{"compound": "hydroxylated hexagonal La2O3(0001) surface at a coverage of 10.0 OH nm⁻²", "system": "surface O atom (bonded to 3 La, and to Al of the adsorbate; 0.3 Å below the adsorbate-free surface's top heavy atom) beside the adsorbed product of the step O-H* + AlCl3 → O-AlCl2* + HCl, coverage 0.83 per nm²", "method": "r²SCAN ΔSCF on r²SCAN+rVV10 geometries", "remark": "its lab check passed, but had no case like this; one of several forms of this termination; the surface is metastable, as it has a lower form; the substrate's O line converged slowly; the product may have lower forms; a little less sure, as it converged slowly", "ΔEB(O 1s) relative to the substrate line [eV]": 0.82, "final-state contribution to the O 1s core-level shift relative to the substrate peak [eV]": 0.73}
{"compound": "monoclinic hafnium oxide", "system": "nearest-neighbor Ca_Hf–Sn_Hf pair, charge -2, atom: O with 1 Sn at 1.97 Å, 1 Hf at 2.04 Å and 1 Ca at 2.23 Å, 2.0 Å from the defect", "method": "PBEsol ΔSCF on r²SCAN geometries", "remark": "such values missed their lab check", "O 1s binding energy shift with respect to the corresponding site in the pristine bulk [eV]": -0.85, "O 1s core-level shift with respect to the site-averaged pristine bulk value [eV]": -1.09}